First-principles data

- 4H-SiC [P63mc], interstitial W, 4H polytype, neutral: DFT-r2SCAN tungsten–silicon separation for the 4th to 6th closest neighbouring silicon atoms 2.45 Å, k_stretch(W–Si) for the 4th–6th nearest Si 5.5 eV/Å²
- zinc-blende Ge₀.₅Si₀.₅, tungsten on the germanium site, ordered host lattice, charge-neutral defect, N↑ − N↓ = 2: DFT-r2SCAN interatomic separation r(W-Si) for the 4 Si atoms closest to W 2.44 Å, W–Si stretching force constant for the 4 nearest Si neighbors 10.2 eV/Å²